Calculated properties

At the GGA-PBEsol level, Ti2PbCaO6 (P4/mmm, tetragonal) shows a cell volume per atom of 12 Å^3/atom.

According to PET-OMat-S (machine-learned potential), FeSi-type ruthenium monosilicide (P2_13, cubic) (uniaxial strain ε = -3% along [111]) has an energy difference ΔE with respect to the unstrained lattice of 11.60 meV atom⁻¹ and an applied uniaxial stress (σ > 0 for tension) of -9.568 GPa.